Relaxed structures from a DFT study of the aqueous equilibrium [Co(H2O)6]²⁺ + C5HF6O2⁻ ⇌ [Co(C5HF6O2)(H2O)4]⁺ + 2 H2O; ligand, in any protonation state: hexafluoroacetylacetonate

They can include metastable forms and fragments. Learned potentials proposed many of the starting structures.

A dissolved species (5 C, 1 Co, 6 F, 9 H and 6 O atoms, charge +1, quartet), relaxed in B3LYP-D4 in a continuum of water:
27
pbc="F F F"
Co -1.204 0.406 -0.259
F 3.525 -1.855 -1.488
C 2.348 -1.428 -1.966
F 1.734 -2.483 -2.534
F 2.604 -0.54 -2.946
C 1.432 -0.789 -0.896
O 0.334 -0.399 -1.365
C 1.903 -0.704 0.421
C 1.166 -0.097 1.449
C 1.79 -0.031 2.863
F 3.029 -0.539 2.934
F 1.849 1.245 3.287
F 1.022 -0.709 3.738
O 0.025 0.427 1.393
H 2.888 -1.101 0.65
O -0.606 2.373 -0.82
O -1.767 -1.584 0.305
O -2.477 0.291 -1.949
O -2.775 1.221 0.909
H -0.977 3.102 -0.297
H -0.748 2.618 -1.749
H -2.331 -2.053 -0.331
H -2.224 -1.661 1.159
H -2.748 1.14 -2.335
H -2.123 -0.229 -2.689
H -2.594 1.271 1.862
H -3.073 2.109 0.655

A dissolved species (5 C, 1 Co, 6 F, 11 H and 7 O atoms, charge +1, quartet), relaxed in B3LYP-D4 in a continuum of water:
30
pbc="F F F"
Co 1.594 -0.518 0.307
F -4.744 0.591 -0.878
C -4.008 -0.468 -0.509
F -4.183 -1.424 -1.442
F -4.529 -0.938 0.644
C -2.496 -0.169 -0.321
O -1.821 -1.19 -0.053
C -2.087 1.167 -0.459
C -0.775 1.639 -0.289
C -0.541 3.164 -0.471
F 0.391 3.377 -1.421
F -0.07 3.697 0.675
F -1.634 3.859 -0.818
O 0.277 1.036 0.003
H -2.848 1.901 -0.708
O 2.58 0.564 1.841
O 0.6 -1.521 -1.277
O 0.213 -1.229 1.754
O 2.964 -2.111 0.619
O 2.949 0.3 -1.104
H 2.089 0.625 2.676
H 3.465 0.244 2.082
H 0.856 -2.446 -1.419
H -0.348 -1.532 -1.012
H 0.383 -2.116 2.106
H -0.641 -1.282 1.265
H 3.026 -2.757 -0.103
H 2.823 -2.634 1.425
H 3.85 -0.063 -1.082
H 2.665 0.234 -2.03

A dissolved species (5 C, 1 Co, 6 F, 9 H and 6 O atoms, charge +1, quartet), relaxed in B3LYP-D4 in a continuum of water:
27
pbc="F F F"
Co -0.305 -0.917 -0.835
F 1.776 -0.96 3.411
C 2.086 0.105 2.65
F 3.308 -0.117 2.126
F 2.181 1.169 3.46
C 1.047 0.275 1.517
O 0.891 -0.768 0.834
C 0.416 1.519 1.375
C -0.559 1.765 0.399
C -1.217 3.165 0.357
F -0.741 4.014 1.278
F -2.546 3.061 0.547
F -1.029 3.729 -0.852
O -1.005 0.987 -0.481
H 0.678 2.317 2.064
O 0.47 -2.855 -1.221
O -1.873 -1.784 0.314
O -1.591 -1.011 -2.523
O 1.29 -0.049 -1.971
H -1.582 -1.853 -3.007
H -1.717 -2.69 0.626
H 1.044 0.323 -2.834
H -0.145 -3.587 -1.052
H 2.046 -0.633 -2.146
H -2.746 -1.8 -0.111
H 1.279 -3.079 -0.731
H -1.455 -0.324 -3.195

A dissolved species (5 C, 1 Co, 6 F, 9 H and 6 O atoms, charge +1, quartet), relaxed in B3LYP-D4 in a continuum of water:
27
pbc="F F F"
Co -1.131 -0.125 -0.521
F 4.175 -0.95 -0.172
C 3.058 -1.236 -0.855
F 3.275 -0.916 -2.145
F 2.878 -2.571 -0.8
C 1.799 -0.509 -0.326
O 0.766 -0.768 -0.993
C 1.935 0.328 0.791
C 0.861 1.051 1.328
C 1.142 2.01 2.509
F 2.363 1.864 3.043
F 0.243 1.824 3.491
F 1.028 3.29 2.098
O -0.341 1.059 0.963
H 2.917 0.44 1.242
O -3.062 0.574 0.031
O -1.034 1.472 -1.921
O -1.869 -1.342 -2.101
O -1.238 -1.736 0.886
H -3.371 0.32 0.916
H -3.787 0.343 -0.572
H -1.657 2.2 -1.769
H -1.147 1.221 -2.852
H -2.811 -1.229 -2.311
H -1.74 -2.298 -1.996
H -1.961 -1.689 1.532
H -1.291 -2.627 0.502

A dissolved species with 12 outer waters (5 C, 1 Co, 6 F, 33 H and 18 O atoms, charge +1, quartet), relaxed in B3LYP-D4 in a continuum of water:
63
pbc="F F F"
Co 0.063 1.205 0.364
F 5.135 0 -1.135
C 3.889 0.274 -1.549
F 3.46 -0.777 -2.27
F 3.961 1.329 -2.386
C 2.901 0.581 -0.398
O 1.735 0.801 -0.798
C 3.393 0.6 0.916
C 2.589 0.939 2.01
C 3.243 0.967 3.412
F 4.533 0.604 3.413
F 3.169 2.207 3.935
F 2.588 0.141 4.25
O 1.37 1.251 2.02
H 4.44 0.37 1.087
O 0.358 3.302 0.008
O -0.2 -0.873 0.707
O -1.151 1.08 -1.375
O -1.598 1.736 1.6
H -0.497 3.787 0.11
H 0.665 3.494 -0.892
H -0.13 -1.39 -0.147
H -1.096 -1.049 1.073
H -1.65 1.892 -1.635
H -1.857 0.378 -1.299
H -1.306 1.901 2.536
H -1.986 2.584 1.276
O 0.174 -2.248 -1.547
H 0.352 -1.588 -2.258
H 1.028 -2.704 -1.326
O -2.887 3.102 -2.047
H -2.822 3.597 -2.877
H -3.665 2.489 -2.142
O 0.243 -0.211 -3.416
H -0.206 0.365 -2.754
H 1.121 0.183 -3.53
O -0.426 2.078 3.994
H 0.366 1.756 3.516
H -0.619 1.397 4.655
O 1.865 -2.329 1.903
H 1.114 -1.771 1.596
H 1.468 -2.967 2.514
O -2.818 -0.709 1.569
H -2.579 0.237 1.711
H -3.329 -0.991 2.343
O -4.812 1.215 -2.197
H -5.566 1.344 -1.601
H -4.301 0.46 -1.812
O 2.429 -3.425 -0.608
H 2.295 -3.112 0.316
H 2.324 -4.402 -0.573
O -2.337 -3.161 -2.003
H -1.376 -2.951 -1.891
H -2.448 -3.357 -2.946
O -2.222 4.081 0.365
H -2.659 4.892 0.664
H -2.598 3.854 -0.523
O -3.165 -0.696 -1.15
H -3.192 -0.801 -0.171
H -2.943 -1.591 -1.51
O 2.131 -6.203 -0.657
H 2.77 -6.674 -0.1
H 1.265 -6.498 -0.334
